First-principles data

tetragonal Mn3 O4 (space group I4$_{1}$/a, no. 88)
functional: r²SCAN+U and HSE06
highest LO frequency of the IR-active modes: 695 cm⁻¹

monoclinic Ag1 La1 O12 P4 (space group P2$_{1}$/c, no. 14)
functional: r2SCAN
highest LO frequency of the IR-active modes: 1317 cm⁻¹

cubic Ga1 Ir1 Mg1 Ti1 (space group F-43m, no. 216)
functional: r2SCAN
highest LO frequency of the IR-active modes: 342 cm⁻¹

triclinic O7 Si2 V2 (space group P-1, no. 2)
functional: r²SCAN+U and HSE06
highest LO frequency of the IR-active modes: 1289 cm⁻¹

spinel HgCr$_{2}$O$_{4}$
functional: r²SCAN+U and HSE06
highest LO frequency of the IR-active modes: 663 cm⁻¹

tetragonal Mo1 O6 Y2 (space group I4$_{1}$/acd, no. 142)
functional: r2SCAN
highest LO frequency of the IR-active modes: 916 cm⁻¹

rhombohedral Bi2 Ca1 Mn1 O6 (space group R3, no. 146)
functional: r²SCAN+U and HSE06
highest LO frequency of the IR-active modes: 666 cm⁻¹

CaZn2F6 (space group P-31m)
functional: r2SCAN
highest LO frequency of the IR-active modes: 491 cm⁻¹

orthorhombic Al1 As2 K2 Na1 (space group Ibam, no. 72)
functional: r²SCAN and r²SCAN+rVV10
highest LO frequency of the IR-active modes: 335 cm⁻¹

CuP2 (space group P21/c)
functional: r2SCAN
highest LO frequency of the IR-active modes: 469 cm⁻¹

orthorhombic Ru$_{2}$Si$_{3}$
functional: r2SCAN
highest LO frequency of the IR-active modes: 515 cm⁻¹

Tl2ZrSe3 (space group P21/m)
functional: r²SCAN and r²SCAN+rVV10
highest LO frequency of the IR-active modes: 249 cm⁻¹